Calculated properties

The (001) surface of HoB12 [Fm-3m] (3.7 Å film) was studied in HSE06 (remark: doubtful), where its density of states N(E) averaged over approximately EF ± 0.2 eV equals 0.179 states/eV per atom and its spin polarization ratio near the Fermi energy equals -26.96 %.
Within LDA, the (110) tetragonal CdCoMnSi surface [P4mm, #99] (t_film = 7.8 Å) is found to have a density of states N(E) averaged over approximately EF ± 0.2 eV of 0.761 states/eV per atom, a spin polarization ratio near the Fermi energy of -17.91 % and a highest spin magnetic moment among all atomic sites of 2.846 μB.
hexagonal TlGd2 [P63/mmc, #194] was studied in MS-B86bl, where its density of states N(E) averaged over approximately EF ± 0.2 eV equals 0.869 states/eV per atom, its spin polarization ratio near the Fermi energy equals 32.30 % and its highest spin magnetic moment among all atomic sites equals 7.166 μB.
the (001) tetragonal Rh4MgGe6 surface [I-42m, #121] (t_film = 9.0 Å) was studied in HSE06, where its density of states N(E) averaged over approximately EF ± 0.2 eV equals 0.337 states/eV per atom.
Within HSE06, the (101) surface of MnFe2Co3 [P4/mmm] (10.7 Å film) is found to have a density of states N(E) averaged over approximately EF ± 0.2 eV of 0.177 states/eV per atom and a highest spin magnetic moment among all atomic sites of 4.055 μB.
Within r²SCAN, orthorhombic Mo3Nb2Ta [Amm2, #38] is found to have a density of states N(E) averaged over approximately EF ± 0.2 eV of 0.647 states/eV per atom.
The (001) surface of Ba2ScO4 [I4/mmm] (13.2 Å film) was studied in LDA, where its density of states N(E) averaged over approximately EF ± 0.2 eV equals 1.237 states/eV per atom.
Within r²SCAN, the (10-10) surface of Y4Ag2ZnAl [R-3m] (7.3 Å film) is found to have a density of states N(E) averaged over approximately EF ± 0.2 eV of 0.908 states/eV per atom.